Q: What does LDA give for Sn$_{3}$Ge$_{3}$S$_{4}$Te$_{2}$ in Cm (remark: doubtful: it includes the strain energy of another functional's geometry)?
A: The formation energy is -0.32 eV/atom.

Q: What does r2SCAN+D3(BJ) give for the potassium niobium selenide KNbSe$_{3}$ in R$\bar{3}$?
A: The formation energy is -1.05 eV/atom.

Q: What does PBEsol give for LaSeS in Cm?
A: The computed band gap is 1.21 eV.

Task: estimate the HSE06 result for the Pd-Al-Ga compound Pd$_{2}$AlGa in P4/mmm (remark: doubtful).
Answer: energy of mixing from PdAl and PdGa in the Pm-3m structure 2.963 meV/atom

Task: estimate the r2SCAN+rVV10 result for the Zr-Au-Ga compound ZrAuGa in F$\bar{4}$3m (+0.75% uniaxial strain along [001]).
Answer: energy relative to the unstrained cell 0.357 meV/atom and uniaxial stress, positive in tension 0.766 GPa

Q: What does OFR2 give for the V-W-Ru compound V$_{4}$WRu in P4/mmm (remark: doubtful: it includes the strain energy of another functional's geometry)?
A: The formation energy is -0.23 eV/atom.

Task: estimate the MS2 result for K4SSe in P4/mmm.
Answer: formation energy -1.17 eV/atom

Q: What does HSE06 give for the tantalum cobalt boride TaCo$_{2}$B$_{2}$ in I4/mmm (-2.25% biaxial strain in the (110) plane, other dimensions held)?
A: The density of states within about 0.2 eV of the Fermi level is 0.312 states/eV per atom, the energy relative to the unstrained cell is 25.73 meV/atom and the mean in-plane stress, positive in tension is -20.63 GPa.